Simulation summary

- Li4SiO4 [Cmcm]: r2SCAN hydrostatic pressure coefficient of the energy gap 71.8 meV/GPa, calculated band-gap deformation potential dE_g/d ln V -7.03 eV, calculated direct-gap volume deformation potential a$_V$ -7.03 eV, hydrostatic bulk modulus 97.9 GPa